r2SCAN run on SrTaTeO6 (space group P-31c) finished: Bader volume averaged over Sr sites = 18.2 Å³, Bader volume averaged over Ta sites = 9.4 Å³, Bader volume averaged over Te sites = 10.9 Å³, Bader volume averaged over O sites = 15.9 Å³
r2SCAN run on MoMn3Ni12 (space group P4/mmm) finished: Bader volume averaged over Mo sites = 12.7 Å³, Bader volume averaged over Mn sites = 10.1 Å³, Bader volume averaged over Ni sites = 11.5 Å³
r2SCAN run on La3Pt4Ge2 (space group C2/m) finished: Bader volume averaged over La sites = 21.2 Å³, Bader volume averaged over Pt sites = 25.8 Å³, Bader volume averaged over Ge sites = 19.7 Å³
r²SCAN+rVV10 run on AsP3 (space group Pm) finished: Bader volume averaged over As sites = 21.2 Å³, Bader volume averaged over P sites = 21.2 Å³
r²SCAN+rVV10 run on K2CaPbBr6 (space group P21/c) finished: Bader volume averaged over K sites = 22.0 Å³, Bader volume averaged over Ca sites = 13.7 Å³, Bader volume averaged over Pb sites = 24.9 Å³, Bader volume averaged over Br sites = 42.3 Å³
r²SCAN+rVV10 run on UBr3Cl (space group C2/m) finished: Bader volume averaged over U sites = 19.6 Å³, Bader volume averaged over Br sites = 36.6 Å³, Bader volume averaged over Cl sites = 31.4 Å³
r2SCAN run on Y2Ni3PtGa2 (space group P3m1) finished: Bader volume averaged over Y sites = 15.1 Å³, Bader volume averaged over Ni sites = 16.3 Å³, Bader volume averaged over Pt sites = 24.4 Å³, Bader volume averaged over Ga sites = 16.2 Å³
r²SCAN+rVV10 run on YVSeS3 (space group P-1) finished: Bader volume averaged over Y sites = 14.7 Å³, Bader volume averaged over V sites = 9.8 Å³, Bader volume averaged over Se sites = 36.5 Å³, Bader volume averaged over S sites = 29.9 Å³